DFT results

* MgCdSn2Si4O12 (space group #5): DFT (r2SCAN) hole effective mass (harmonic mean over directions) 1.403 m_0, formation energy referenced to the C2/c phases of CdSnSi2O6 and MgSnSi2O6 7.163 meV/atom
* Ge2TeSe (space group #160): DFT (PBE) (remark: doubtful) hole effective mass (harmonic mean over directions) 0.087 m_0
* Li2CdSiO4 (space group #31): DFT (LDA) hole effective mass (harmonic mean over directions) 1.843 m_0
* WMoS3Te (space group #6): DFT (LDA) hole effective mass (harmonic mean over directions) 0.944 m_0
* Sc2AsPO8 (space group #119): mBJ hole effective mass (harmonic mean over directions) 4.029 m_0
* Hf2Sn2S3Se5 (space group #8), 2D sheet, number of layers: 2: rev-vdW-DF2 hole effective mass (harmonic mean over directions) 0.345 m_0
* 3R-molybdenum(IV) sulfide (space group #160), 2D sheet, number of layers: 2: PBE+D3(BJ) hole effective mass (harmonic mean over directions) 0.968 m_0
* MgCdB4H16 (space group #35): DFT (PBEsol) hole effective mass (harmonic mean over directions) 1.797 m_0
* WSSe (space group #164), 2D sheet, number of layers: 3: DFT (LDA) hole effective mass (harmonic mean over directions) 0.680 m_0
* Na2Ga2Si3GeO12 (space group #1): DFT (PBEsol) hole effective mass (harmonic mean over directions) 3.229 m_0, formation energy referenced to the C2/c phases of NaGaSi2O6 and NaGaGe2O6 2.696 meV/atom
* Pb2Cd3HgSe2Te4 (space group #8): LAK hole effective mass (harmonic mean over directions) 0.565 m_0
* Na3LiH4 (space group Pm-3m): DFT (PBE) hole effective mass (harmonic mean over directions) 1.035 m_0, Hill shear modulus 22.36 GPa, modulus of elasticity (Hill average) 52.00 GPa, maximum zone-centre phonon frequency ω_max of the modelled cell 911.7 1/cm
* TaNbV2Se10 (space group #8): r2SCAN+rVV10 hole effective mass (harmonic mean over directions) 1.385 m_0
* SnSSe (space group Cm), sheet, 2 layers: PBE+rVV10L hole effective mass (harmonic mean over directions) 0.363 m_0
* Cd3TeSe2 (space group #36): DFT (PBE) (remark: doubtful: the gap is so narrow that the bands may be inverted) hole effective mass (harmonic mean over directions) 0.116 m_0
* BaSrHfTiO6 (space group #47): DFT (PBE) (remark: doubtful) hole effective mass (harmonic mean over directions) 1.237 m_0